Simulation summary

- Hf5N6 (C2/m, monoclinic): r²SCAN compression modulus 235 GPa